| formula | case | functional | remark | core-level Ru 3d5/2 binding energy (from the Fermi level, calibrated to one measured line) [eV] | core-level Ru 3d5/2 binding-energy shift (relative to the substrate's own line) [eV] | initial-state part of the Ru 3d5/2 shift (relative to the substrate's own line) [eV] | final-state (screening) part of the Ru 3d5/2 shift (relative to the substrate's own line) [eV] |
|---|---|---|---|---|---|---|---|
| Ru(0001), with a quarter layer of O in hcp hollows (2×2) | surface Ru atom (bonded to 9 Ru, and to Br and Hf of the adsorbate; 1.2 Å below the adsorbate-free surface's top heavy atom; one of 2 alike) beside intact adsorbed HfBr4, coverage 0.99 per nm² | r²SCAN ΔSCF on r²SCAN+rVV10 geometries | its lab check passed, but had no case like this; partly dissociated, with a bond stretched by over 18%; a bond of the surface opens | 279.77 | -0.22 | -0.21 | -0.01 |